Computed values

compound, case, theory, remark, result
"Mo/o-Hf0.5Zr0.5O2/Mo stack in short circuit ((001)-oriented Pca2_1 film, (110)-oriented metal)", "8 cation planes thick, ordered alloy, bcc Mo strained to fit the film, abrupt single-domain model, polarization counted from cubic fluorite, with V in place of all the outermost cations and 1/2 O added for each outermost cation at its top interface, polarized toward the top interface, planes counted from the interface that the polarization points away from", r2SCAN+rVV10, not checked against measurements, LDOS at E_F (cation plane 1) 0.078 per eV per cation; LDOS at E_F (cation plane 2) 0.0039 per eV per cation; LDOS at E_F (cation plane 3) 0.00020 per eV per cation; LDOS at E_F (cation plane 4) 2.7e-05 per eV per cation; LDOS at E_F (cation plane 5) 0.00016 per eV per cation; LDOS at E_F (cation plane 6) 0.0023 per eV per cation
m-HfO2, "Y_Hf–Cu_i pair, charge +2, atom: O with 1 Cu at 1.82 Å, 2 Hf at 2.18 to 2.19 Å and 1 Y at 2.33 Å, 1.8 Å from the defect", r2SCAN ΔSCF, "such values missed their lab check; less sure, as charge may have moved towards the hole", O 1s binding energy shift with respect to the corresponding site in the pristine bulk 1.09 eV; O 1s core-level shift with respect to the site-averaged pristine bulk value 0.85 eV; core-hole screening component of the oxygen 1s XPS chemical shift vs. the same crystallographic site in the defect-free crystal -0.54 eV
Ga-Zn-O in the amorphous phase (Ga:Zn at. ratio 5:1), "O atom (neighbours Ga at 1.81 Å (which has 4 O), Ga at 1.82 Å (4 O), Zn at 2.09 Å (4 O)), defect-free, melt-quenched sample 8, broadened by 1 eV, energy scale aligned to the experimental peak of ZnO", r2SCAN with a full core hole, not checked against measurements; a learned potential made the glass, O K-edge σ_abs at peak 1 of 2 1.11 Mb; maximum cross-section σ_max of O K-edge absorption peak 2 of 2 0.77 Mb
amorphous InGaZnO_x (In/Ga/Zn molar ratio 3/2/1), "In atom (bonded to 6 O at 2.04 to 2.32 Å), pristine, quenched model 8", DFT (r2SCAN), "such values missed their lab check, which had only other elements; a learned potential made the glass", ¹¹⁵In quadrupolar coupling constant C_Q -286 MHz; EFG asymmetry parameter η 0.76
gas-phase reaction IrO2 → IrO + O, -, CCSD(T)//PBE0-D3(BJ), not checked against measurements; the program warned about an electronic state; spin-orbit coupling is treated only roughly, ΔH_r(T = 298 K) 552.4 kJ mol⁻¹
SiO2 on the polar faces of 4H-SiC, "Si vacancy (charge -3; spin moment 1 μB; 6.4 Å into the 4H-SiC from the interface at the C face (000-1) of 4H-SiC; nearest its centre are C at 2.1 Å, C at 2.1 Å and C at 2.1 Å) in a stack", PBEsol on HSE06 geometries, atoms' shifts narrowly missed their lab check; one small model of the interface, "initial-state ΔBE(C 1s) due to the defect (avg. of 3 atoms, lower ΔBE of 2 site types 2.1 Å from defect center) -2.43 eV; change in C 1s binding energy on introducing the defect (initial-state model, single atom, higher in value of 2 kinds of site 2.1 Å from the defect centre) -1.32 eV; initial-state Si 2p binding-energy shift caused by the defect (mean over 2 atoms 3.0 Å from the defect's centre, the 4th highest in value of 4 sorts there) -1.50 eV; initial-state ΔBE of Si 2p induced by the defect, mean of 6 atoms at 3.0 Å from the defect's centre, the 3rd most positive of 4 sorts at that distance -1.42 eV; defect-induced Si 2p XPS binding energy shift in the initial-state approximation for an atom located 3.0 Å from the center of the defect, ranked 2nd of the 4 types there in descending order of value -1.38 eV; defect-induced chemical shift of the silicon 2p binding energy (initial state, one atom, highest value among 4 environments at 3.0 Å from the defect centre) -1.29 eV"
the aqueous reaction H3PO4 + HfF3(NH2) → NH3 + P(O)(OH)2(OHfF3), "undissociated molecules at 1 mol/L in pure water, no explicit solvent", ωB97M-V/C-PCM//B3LYP-D4, checked against only a few measurements, free energy of reaction ΔG_r (T = 25 °C) -65.0 kJ mol⁻¹
clean β-Ga2O3(010) surface, "surface Ga atom (bonded to 3 O, and to N of the adsorbate; 0.1 Å below the adsorbate-free surface's top heavy atom) beside intact adsorbed aniline, at a coverage of 0.73/nm²", r2SCAN ΔSCF on r2SCAN+rVV10 geometries, "its lab check passed, but had no case like this; the surface is metastable, as it has a lower form; its calibration, in a metal, may not carry over", BE(Ga 2p3/2) relative to E_vac of the surface prior to adsorption (single-line experimental calibration) 1122.97 eV
SiO2, "primary knock-on silicon atom, α-quartz type, PKA coordinated by 4 O, 180-atom supercell, 0 K, recoil direction [0.27 -1 0.73 -0.64], 49° from the direction to a bonded neighbor, impact parameter 1.2 Å with the O atom 3.3 Å ahead", r2SCAN molecular dynamics, this method missed its lab check in oxides; from the kinematics of one head-on collision with a free atom, kinematic threshold energy E_th of incident H ions for any lasting lattice damage 256 eV; kinematic threshold energy E_th of incident He ions for any lasting lattice damage 78.3 eV; kinematic threshold energy E_th of incident B ions for any lasting lattice damage 42.6 eV; kinematic threshold energy E_th of incident F ions for any lasting lattice damage 35.5 eV; kinematic threshold energy E_th of incident Ar ions for any lasting lattice damage 35.3 eV; kinematic threshold energy E_th of incident As ions for any lasting lattice damage 43.1 eV
gas-phase dissociation W(CO)5(py) → W(CO)5 + pyridine, py: pyridine, ωB97M-V//ωB97X-D3(BJ), not checked against measurements, bond dissociation energy D_0 1.60 eV
H-terminated Ge(110) (one H per surface Ge atom), "etch step (*Ge)(*GeH)2GeH + H2(g) → (*GeH)2GeH2 + *GeH (H2 breaking the Ge-Ge back bond), cell area 1.36 nm²", transition-state theory on HSE06-D3(BJ)//r2SCAN+rVV10, r2SCAN+rVV10 missed its lab check on barriers, "base-10 logarithm of the reaction rate in s⁻¹ per unoccupied site, starting from the gaseous reactant at 1 Torr and 25 °C -37.8; base-10 logarithm of the reaction rate in s⁻¹ per unoccupied site, starting from the gaseous reactant at 1 Torr and 250 °C -19.4; base-10 logarithm of the reaction rate in s⁻¹ per unoccupied site, starting from the gaseous reactant at 1 Torr and 600 °C -9.6"
aqueous-phase scission of the vanadium–oxygen bond in VO(OH)2-OVO(OH)2 (a molecular model for V2O5) by the F⁻ ion, "3 additional explicit water molecules, 1 M etchant, pathway in which the metal first binds the incoming group", ωB97M-V/SMD//B3LYP-D4, "this method missed its lab check; the vibrations don't confirm a saddle; the metal has fewer neighbors than in many solids, so may react far more easily than its film; the metal may hold too few waters; ωB97M-V's barriers on metals are below measured ones; forms with a further bridge, which can be much lower, were left out", "gas-phase electronic energy term in the Gibbs free energy barrier ΔG‡ at 25 °C 103.6 kJ mol⁻¹; continuum solvation correction ΔΔG_solv to the free-energy barrier at 25 °C -77.5 kJ mol⁻¹; zero-point energy contribution to the Gibbs free energy of activation at 25 °C 7.0 kJ mol⁻¹; ΔH‡_thermal (25 °C, excl. ZPE) -5.0 kJ mol⁻¹; −TΔS contribution to ΔG‡ at 25 °C 13.3 kJ mol⁻¹"
4H-SiC, "Ga_Si–N_C pair, lowest-energy configuration for each charge state", hybrid DFT (HSE06), not checked against measurements, "relaxation volume in charge state 0 1.5 Å³; formation energy sensitivity to equibiaxial tensile strain in the (001) plane for the defect with charge 0, ∂E_form/∂ε -38 meV/%; ∂E_form/∂ε for [100] uniaxial loading with free lateral relaxation, tensile strain positive, charge 0 -15 meV/%"
amorphous Ga-Zn oxide (Ga:Zn = 1:5), "Ga atom (neighbours O at 1.82, 1.84, 1.86 and 1.87 Å; nearest metal Zn at 2.87 Å), defect-free, quenched sample 7", HSE06 ΔSCF on r2SCAN geometries, not checked against measurements; a learned potential made the glass, Ga 2p XPS binding energy shift vs. the mean over Ga atoms in the defect-free film 0.20 eV
amorphous InGaZnO4 with 6.9 OH per nm², "C atom (in C5H8InO3; bonded to H and 2 C) of the adsorbed product of the step O-In(acac)2* + H2O → O-In(OH)(acac)* + Hacac (earlier: In(acac)3 binds at O-H and loses acac as Hacac), coverage 0.86 per nm²", r2SCAN+rVV10, "one small patch, and a learned potential made the glass; the surface is metastable, as it has a lower form; the product may have lower forms", bond length d(C-C) 1.40 Å; height z (z = 0 at the top heavy atom of the adsorbate-free surface) 2.5 Å
2H-AlN, "Hf_Al–Mg_Al pair, charge +1, spin 1/2, about Cs symmetry, nucleus: N with 4 Al at 1.89 to 1.90 Å, 2.89 Å from the atom with the most spin", DD-PBE0 on HSE06 geometries, -, ¹⁴N isotropic hyperfine coupling constant 2.52 MHz; axial part b of the ¹⁴N hyperfine interaction (A∥ = a_iso + 2b) 3.50 MHz; ¹⁴N quadrupole coupling constant e²qQ/h 0.43 MHz; Voronoi atomic spin population ρ 0.062 electrons